First-principles data

reaction Ru(CH2CHCH2)2(cod)* → Ru(cyclo[CCH2CH2CHCHCH2CH2CH])(CH2CHCH2)2* + H* on Ru(0001) precovered with 1.9 CH2CHCH2 per nm², 1.59 nm² cell, cod: 1,5-cyclooctadiene / harmonic transition-state theory on optB88-vdW//rev-vdW-DF2 (remark: the same calculation in rev-vdW-DF2 missed its lab check on clean surfaces' barriers; the barrier may be too high, as the path starts above the reactants' lowest state; any barrier to entering the layer is left out; may be too fast, as any rise to the separated fragments isn't counted) / log₁₀ of the reaction probability per gas-surface collision at 300 °C, without blocking by the layer: -3.4
reaction Ir(MeCp)(cod)* → Ir(cod)* + (MeCp)* on Ir(211) precovered with 7.7 O per nm², 1.82 nm² cell, cod: 1,5-cyclooctadiene / harmonic transition-state theory on r2SCAN+rVV10//rev-vdW-DF2 (remark: the same calculation in rev-vdW-DF2 missed its lab check on clean surfaces' barriers; may be too fast, as any rise to the separated fragments isn't counted) / log₁₀ of the reaction probability per gas-surface collision at 300 °C, without blocking by the layer: 0.0